(11-20) face of 4H-SiC, initially bare, after uptake of 29.8 F per square nanometre, surface area of 1.07 nm² per cell by r²SCAN+rVV10 (remark: a rebuilt layer, which a real surface needn't reach; from a provisional projection) -> F-Si ICOHP (avg.), added F attached to 1 Si -9.09 eV, ICOBI-derived mean bond order of F–Si bonds formed by added F having 1 Si in the first coordination shell 0.67
HF-covered buckled-dimer Si0.5Ge0.5(100)-p(2×2) (6.5 HF per nm², starting from the bare surface), surface area of 1.23 nm² per cell by r²SCAN+rVV10 (remark: a rebuilt layer, which a real surface needn't reach; from a provisional projection; one random arrangement of the alloy) -> F-Si ICOHP (avg.), added F attached to 1 Si -8.62 eV